| formula | symmetry | method | result |
|---|---|---|---|
| stannite-type Cu₂CdSiTe₄ | - | r2SCANh | E_form -0.29 eV per atom |
| CaMg₈Hg₈Zn₁₅Se₃₂ | No. 81 | HSEsol | volume 25.0 Å3/atom |
| Ti₃SnO | No. 221 | DFT-r2SCAN | shear modulus 76 GPa; elastic modulus 191 GPa |
| Hf2AlC MAX phase | P63/mmc | DFT-r2SCAN | shear modulus 114 GPa; elastic modulus 271 GPa |